compound  case  functional  remark  result
Si0.5Ge0.5(100)-(2×1), with one H on each dimer atom  reaction Ge-H* + HfCl4 → Ge-HfCl3* + HCl, 1.22 nm² cell, gas at 10 Pa  transition-state theory on rev-vdW-DF2//r²SCAN+rVV10  this method missed its lab check on sticking probabilities; one random arrangement of the alloy; with estimated vibrations  log₁₀ of the net reaction rate per surface site (s⁻¹) at 150 °C, side reactions ignored -11.0; log₁₀ of the net reaction rate per surface site (s⁻¹) at 250 °C, side reactions ignored -8.8; log₁₀ of the net reaction rate per surface site (s⁻¹) at 350 °C, side reactions ignored -7.3; log₁₀ of the net reaction rate per surface site (s⁻¹) at 450 °C, side reactions ignored -6.1
amorphous HfO2 with 6.7 OH per nm²  reaction O-[C3H9Si]* + HfCp2Me2 → O-Hf(C5H5)2Me* + [C3H9Si]Me (HfCp2Me2 = bis(cyclopentadienyl)dimethylhafnium) at a full inhibitor layer of (dimethylamino)trimethylsilane (bound by SiMe3(NMe2) + H* → SiC3H9* + C2H7N; 2.5 per nm²), 1.19 nm² cell, gas at 10 Pa  transition-state theory on r²SCAN+rVV10  not checked against measurements; from a constrained structure, not a true saddle; one patch of a glass that a learned potential made; the final products' energy is unknown; with estimated vibrations  log₁₀ of the net reaction rate per surface site (s⁻¹) at 150 °C, side reactions ignored -40.3; log₁₀ of the net reaction rate per surface site (s⁻¹) at 250 °C, side reactions ignored -33.1; log₁₀ of the net reaction rate per surface site (s⁻¹) at 350 °C, side reactions ignored -28.2
methylated a-SiO₂ representing SiOCH, with surface densities of 2.8 nm⁻² for Si-CH₃ and 1.4 nm⁻² for OH  reaction O-H* + SiH3Me → O-SiH2Me* + H2 (SiH3Me = methylsilane), 1.45 nm² cell, gas at 10 Pa  transition-state theory on optB88-vdW//r²SCAN+rVV10  r2SCAN+rVV10 missed its lab check on sticking probabilities; one patch of a glass that a learned potential made; the slab may have a lower form  log₁₀ of the net reaction rate per surface site (s⁻¹) at 150 °C, side reactions ignored -12.4; log₁₀ of the net reaction rate per surface site (s⁻¹) at 250 °C, side reactions ignored -9.9; log₁₀ of the net reaction rate per surface site (s⁻¹) at 350 °C, side reactions ignored -8.2; log₁₀ of the net reaction rate per surface site (s⁻¹) at 450 °C, side reactions ignored -7.0
clean (110) facet of W  reaction MoF6 → MoF5* + F* at a full inhibitor layer of bis(dimethylamino)dimethylsilane (bound by SiMe2(NMe2)2 → SiC4H12N* + C2H6N*; 1.3 per nm²), 1.48 nm² cell, gas at 10 Pa  transition-state theory on r²SCAN+rVV10  not checked against measurements; an unconfirmed saddle; other bonds change too; the inhibitors move aside, over an unknown barrier; with estimated vibrations  log₁₀ of the net reaction rate per surface site (s⁻¹) at 250 °C, side reactions ignored 4.2; log₁₀ of the net reaction rate per surface site (s⁻¹) at 400 °C, side reactions ignored 4.1; log₁₀ of the net reaction rate per surface site (s⁻¹) at 550 °C, side reactions ignored 4.1
clean (111) facet of Cu  reaction [C4H9S]* + RuCp2 → C5H5* + [C4H9S]Ru(C5H5) (RuCp2 = bis(cyclopentadienyl)ruthenium) at a full inhibitor layer of butanethiol (bound by BuSH → C4H9S* + ½ H2; 6.1 per nm²), 1.48 nm² cell, gas at 10 Pa  transition-state theory on rev-vdW-DF2//r²SCAN+rVV10  not checked against measurements; a surface atom is drawn up, over an unknown barrier; an inhibitor lifts off the surface, over an unknown barrier; from a constrained structure, not a true saddle; its electronic state is in doubt; the final products' energy is unknown; with estimated vibrations  log₁₀ of the net reaction rate per surface site (s⁻¹) at 150 °C, side reactions ignored -57.7; log₁₀ of the net reaction rate per surface site (s⁻¹) at 250 °C, side reactions ignored -46.6; log₁₀ of the net reaction rate per surface site (s⁻¹) at 350 °C, side reactions ignored -39.1
clean (0001) facet of Ru  reaction HfCl4 → HfCl3* + Cl* at a full inhibitor layer of trimethylamine (bound by NMe3 → C3H8N* + ½ H2; 3.2 per nm²), 1.57 nm² cell, gas at 10 Pa  transition-state theory on r²SCAN+rVV10  not checked against measurements; from a constrained structure, not a true saddle; the inhibitors move aside, over an unknown barrier; the top may be a constrained point on the way into the layer; with estimated vibrations  log₁₀ of the net reaction rate per surface site (s⁻¹) at 150 °C, side reactions ignored 2.1; log₁₀ of the net reaction rate per surface site (s⁻¹) at 250 °C, side reactions ignored 1.6; log₁₀ of the net reaction rate per surface site (s⁻¹) at 350 °C, side reactions ignored 1.2
amorphous Si3N4 with 4.3 NH2 and 4.3 NH per nm²  reaction [C2H2N3]* + Hf(NMe2)4 → NMe2* + [C2H2N3]Hf(NMe2)3 (Hf(NMe2)4 = tetrakis(dimethylamido)hafnium) at a full inhibitor layer of 1,2,4-triazole (bound by triazole + NH2* → C2H2N3* + NH3; 3.4 per nm²), less one molecule per cell,, 1.16 nm² cell, gas at 10 Pa  transition-state theory on r²SCAN+rVV10  not checked against measurements; its edge-sharing tetrahedra may be unusually reactive; one patch of a glass that a learned potential made; the slab has a lower form; with estimated vibrations  log₁₀ of the net reaction rate per surface site (s⁻¹) at 150 °C, side reactions ignored -13.9; log₁₀ of the net reaction rate per surface site (s⁻¹) at 250 °C, side reactions ignored -12.3; log₁₀ of the net reaction rate per surface site (s⁻¹) at 350 °C, side reactions ignored -11.2
bare Si(100), with buckled dimers (p(2×2))  reaction SiCl4 → SiCl3* + Cl*, 1.18 nm² cell, gas at 10 Pa  transition-state theory on optB88-vdW//r²SCAN+rVV10  r2SCAN+rVV10 missed its lab check on sticking probabilities; a by-product's leaving isn't counted; a lower path may exist; the path was followed in a higher electronic state; with estimated vibrations  log₁₀ of the net reaction rate per surface site (s⁻¹) at 150 °C, side reactions ignored 2.3; log₁₀ of the net reaction rate per surface site (s⁻¹) at 250 °C, side reactions ignored 2.0; log₁₀ of the net reaction rate per surface site (s⁻¹) at 350 °C, side reactions ignored 1.9; log₁₀ of the net reaction rate per surface site (s⁻¹) at 450 °C, side reactions ignored 1.8
bare TiN(100)  reaction RuO4 → RuO3* + O* at a full inhibitor layer of trichloro(propyl)silane (bound by Si(nPr)Cl3 → SiC3H7Cl2* + Cl*; 1.7 per nm²), 1.78 nm² cell, gas at 10 Pa  transition-state theory on optB88-vdW//r²SCAN+rVV10  not checked against measurements; its electronic state is in doubt; the product can fall back, so it assumes a further step that takes 1 s; with estimated vibrations  log₁₀ of the net reaction rate per surface site (s⁻¹) at 150 °C, side reactions ignored -14.4; log₁₀ of the net reaction rate per surface site (s⁻¹) at 250 °C, side reactions ignored -11.5; log₁₀ of the net reaction rate per surface site (s⁻¹) at 350 °C, side reactions ignored -9.5
amorphous Al2O3 with 7.2 OH per nm²  reaction [C11H19O2]* + MoO2Cl2 → Cl* + [C11H19O2]MoO2Cl* at a full inhibitor layer of 2,2,6,6-tetramethyl-3,5-heptanedione (enol) (bound by Hthd + OH* → C11H19O2* + H2O; 1.8 per nm²), less one molecule per cell,, 1.11 nm² cell, gas at 10 Pa  transition-state theory on r²SCAN+rVV10  not checked against measurements; in the adsorbed product the ligand only bridges to the surface; one patch of a glass that a learned potential made; the product can fall back, so it assumes a further step that takes 1 s; the slab has a lower form; with estimated vibrations  log₁₀ of the net reaction rate per surface site (s⁻¹) at 250 °C, side reactions ignored -6.1; log₁₀ of the net reaction rate per surface site (s⁻¹) at 400 °C, side reactions ignored -6.0; log₁₀ of the net reaction rate per surface site (s⁻¹) at 550 °C, side reactions ignored -7.3
CoSi₂(111) (bare, Si-Co-Si termination)  reaction SiMe3(NMe2) → C5H14NSi* + H* (by C-H scission; SiMe3(NMe2) = (dimethylamino)trimethylsilane), 1.10 nm² cell, gas at 10 Pa  transition-state theory on rev-vdW-DF2//r²SCAN+rVV10  this method missed its lab check on sticking probabilities; assumes that the H is carried off  log₁₀ of the net reaction rate per surface site (s⁻¹) at 150 °C, side reactions ignored 3.4; log₁₀ of the net reaction rate per surface site (s⁻¹) at 250 °C, side reactions ignored 2.7; log₁₀ of the net reaction rate per surface site (s⁻¹) at 350 °C, side reactions ignored 2.3; log₁₀ of the net reaction rate per surface site (s⁻¹) at 450 °C, side reactions ignored 2.0
clean (110) facet of Mo  reaction Mo(NtBu)2(NMe2)2 → Mo(NtBu)(NMe2)2* + NtBu* (Mo(NtBu)2(NMe2)2 = bis(tert-butylimido)bis(dimethylamido)molybdenum) at a full inhibitor layer of trimethoxy(propyl)silane (bound by Si(nPr)(OMe)3 → SiC5H13O2* + CH2O* + ½ H2; 2.0 per nm²), 1.54 nm² cell, gas at 10 Pa  transition-state theory on optB88-vdW//r²SCAN+rVV10  not checked against measurements; from a constrained structure, not a true saddle; its electronic state is in doubt; the final products' energy is unknown; with estimated vibrations  log₁₀ of the net reaction rate per surface site (s⁻¹) at 150 °C, side reactions ignored -74.3; log₁₀ of the net reaction rate per surface site (s⁻¹) at 250 °C, side reactions ignored -61.4; log₁₀ of the net reaction rate per surface site (s⁻¹) at 350 °C, side reactions ignored -52.5
bare C54-TiSi2(001)  reaction Ru(tmm)(CO)3 → Ru(CO)3* + tmm* (Ru(tmm)(CO)3 = tricarbonyl(trimethylenemethane)ruthenium) at a full inhibitor layer of pyridine (bound by pyridine → C5H4N* + H*; 3.8 per nm²), less one molecule per cell,, 1.57 nm² cell, gas at 10 Pa  transition-state theory on rev-vdW-DF2//r²SCAN+rVV10  not checked against measurements; an upper limit; from a constrained structure, not a true saddle; the final products' energy is unknown; the inhibitors move aside, over an unknown barrier; the slab has a lower form; the true top may be higher; with estimated vibrations  log₁₀ of the net reaction rate per surface site (s⁻¹) at 150 °C, side reactions ignored -15.9; log₁₀ of the net reaction rate per surface site (s⁻¹) at 250 °C, side reactions ignored -13.3; log₁₀ of the net reaction rate per surface site (s⁻¹) at 350 °C, side reactions ignored -11.5
clean (0001) facet of Co  reaction [C2H5O]* + Hf(NMe2)4 → NMe2* + [C2H5O]Hf(NMe2)3 (Hf(NMe2)4 = tetrakis(dimethylamido)hafnium) at a full inhibitor layer of ethanol (bound by EtOH → C2H5O* + ½ H2; 5.4 per nm²), less one molecule per cell,, 1.47 nm² cell, gas at 10 Pa  transition-state theory on optB88-vdW//r²SCAN+rVV10  not checked against measurements; an unconfirmed saddle; the reference layer relaxed to a lower form; with estimated vibrations  log₁₀ of the net reaction rate per surface site (s⁻¹) at 150 °C, side reactions ignored -16.4; log₁₀ of the net reaction rate per surface site (s⁻¹) at 250 °C, side reactions ignored -14.3; log₁₀ of the net reaction rate per surface site (s⁻¹) at 350 °C, side reactions ignored -12.9
a-Ta₂O₅ with a surface OH coverage of 4.7 per nm²  reaction O-[C4H12NSi]* + HfCl4 → O-HfCl3* + [C4H12NSi]Cl at a full inhibitor layer of bis(dimethylamino)dimethylsilane (bound by SiMe2(NMe2)2 + H* → SiC4H12N* + C2H7N; 3.1 per nm²), less one molecule per cell,, 1.27 nm² cell, gas at 10 Pa  transition-state theory on HSE06-D3(BJ)//r²SCAN+rVV10  not checked against measurements; one patch of a glass that a learned potential made; other bonds change too; the slab has a lower form; with estimated vibrations  log₁₀ of the net reaction rate per surface site (s⁻¹) at 150 °C, side reactions ignored -9.7; log₁₀ of the net reaction rate per surface site (s⁻¹) at 250 °C, side reactions ignored -8.0; log₁₀ of the net reaction rate per surface site (s⁻¹) at 350 °C, side reactions ignored -6.9
a-WO₃ with 4.1 OH/nm² (W native oxide model)  reaction O-H* + Ru(C6H6)(chd) → O-Ru(C6H6)(chd·H)* (Ru(C6H6)(chd) = (benzene)(1,3-cyclohexadiene)ruthenium), 1.46 nm² cell, gas at 10 Pa  transition-state theory on rev-vdW-DF2//r²SCAN+rVV10  this method missed its lab check on sticking probabilities; a lower path may exist; one patch of a glass that a learned potential made; the product can fall back, so it assumes a further step that takes 1 s; the saddle may be that of another motion  log₁₀ of the net reaction rate per surface site (s⁻¹) at 150 °C, side reactions ignored -5.7; log₁₀ of the net reaction rate per surface site (s⁻¹) at 250 °C, side reactions ignored -7.6; log₁₀ of the net reaction rate per surface site (s⁻¹) at 350 °C, side reactions ignored -8.8; log₁₀ of the net reaction rate per surface site (s⁻¹) at 450 °C, side reactions ignored -9.7
hydroxylated monoclinic ZrO₂ (1̄11) surface with a bridging OH density of 4.5 nm⁻²  reaction [C5H13O2Si]* + HfCl4 → Cl* + [C5H13O2Si]HfCl3* at a full inhibitor layer of trimethoxy(propyl)silane (bound by Si(nPr)(OMe)3 + H* → SiC5H13O2* + CH4O; 2.3 per nm²), less one molecule per cell,, 1.33 nm² cell, gas at 10 Pa  transition-state theory on ωB97M-V//r²SCAN+rVV10  not checked against measurements; other bonds change too; the product can fall back, so it assumes a further step that takes 1 s; with estimated vibrations  log₁₀ of the net reaction rate per surface site (s⁻¹) at 150 °C, side reactions ignored -26.4; log₁₀ of the net reaction rate per surface site (s⁻¹) at 250 °C, side reactions ignored -19.3; log₁₀ of the net reaction rate per surface site (s⁻¹) at 350 °C, side reactions ignored -16.0